First-principles data

We ran r²SCAN on Hf3Pd4Si4 (space group Immm, #71) and found that its formation energy is -0.9 eV per atom.
We ran GGA-PBEsol on ZrCo2Al (space group Pm-3m, #221) and found that its formation energy is -0.4 eV per atom.
When defect chalcopyrite HgIn2Te4 is calculated with GGA-PBEsol, the formation energy is -0.3 eV per atom.
When ScZn4As2 (space group P42/mnm) is calculated with GGA-PBEsol, the formation energy is -0.1 eV per atom.
We ran HSE on CuTa2Sb3 (space group P-4m2) (remark: doubtful: it includes the strain energy of another functional's geometry) and found that its formation energy is -0.1 eV per atom.
When PbCd4Se5 (space group I4/mmm, #139) is calculated with HSE (remark: doubtful: it includes the strain energy of another functional's geometry), the formation energy is -0.6 eV per atom.
When Ta2Ru2Al (space group P4/mbm) is calculated with r²SCAN, the formation energy is -0.2 eV per atom.
We ran rMS-RPBEl on Mn4SnSe8 (space group R-3m, #166) (ferromagnetic) (remark: doubtful: it includes the strain energy of another functional's geometry) and found that its formation energy is -0.5 eV per atom.
We ran PET-OMAD-S (machine-learned potential) on Al5N4As (space group R-3m, #166) and found that its formation energy is -1.0 eV per atom.
When Ta2NbRe4 (space group C2/m, #12) is calculated with r²SCAN, the formation energy is -0.2 eV per atom.
When PdNi5 (space group P-62m, #189) is calculated with GGA-PBEsol, the formation energy is 0.1 eV per atom.
When GaSeS (space group P1, #1) is calculated with rev-vdW-DF2, the formation energy is -0.5 eV per atom.
When C16H12S2 (space group P21, #4) is calculated with r²SCAN+D3(BJ)-ATM, the formation energy is -0.1 eV per atom.
In the lab, Mn3Si (Fm-3m) shows a formation enthalpy of -25.6 kcal/mol (298 K). We ran MACE-MPA-0 (machine-learned potential) on Mn3Si (space group P63/mmc, #194) (remark: not the ground state) and found that its formation energy is -0.3 eV per atom.
We ran HSE on Cd2SeTe (space group Pmmn, #59) (remark: doubtful: it includes the strain energy of another functional's geometry) and found that its formation energy is -0.5 eV per atom.
We ran OFR2 on La3TiAl2O9 (space group P-3m1, #164) (remark: doubtful: it includes the strain energy of another functional's geometry) and found that its formation energy is -3.4 eV per atom.
When KInSe2 (space group R-3m) is calculated with SevenNet-l3i5 (machine-learned potential), the formation energy is -0.9 eV per atom.
When Y2Sn3Si2 (space group C2/m, #12) is calculated with LDA (remark: doubtful: it includes the strain energy of another functional's geometry), the formation energy is -0.5 eV per atom.
When SnSc4Te7 (space group P-3m1) is calculated with r²SCAN+rVV10, the formation energy is -1.2 eV per atom.
We ran r²SCAN on RhNi3Ag4 (space group R3m) (remark: doubtful) and found that its formation energy is 0.3 eV per atom.
When Ge2SSe (space group P4/mmm) is calculated with r²SCAN, the formation energy is -0.1 eV per atom.
When Pb2MnWO6 (space group P21/c) is calculated with GGA-PBEsol (remark: not the ground state), the formation energy is -1.6 eV per atom.
When GaAl4B3P8 (space group Cm) is calculated with r²SCAN, the formation energy is -0.4 eV per atom.
We ran SCAN on AuRh7 (space group Fm-3m, #225) (remark: doubtful: it includes the strain energy of another functional's geometry) and found that its formation energy is 0.1 eV per atom.